{"formula": "Sc3Te4", "sg": "Pbam", "case": "Te_{i}^{0} defect, supercell of 28 atoms, under scandium-rich conditions", "xc": "PET-OMAD-S (machine-learned potential)", "ΔEf [eV]": 4.21}